Computed values

At the PET-OMat-S (machine-learned potential) level, ZrHf2C2N (space group P3m1, #156) ((0001) in-plane biaxial strain of -1.2%) shows an energy relative to the unstrained cell of 5.744 meV/atom and a mean in-plane stress, positive in tension of -6.274 GPa.
According to PBE+U, Co2PbSb3O8 (space group Ama2) has a volume of 16.1 Å³/atom.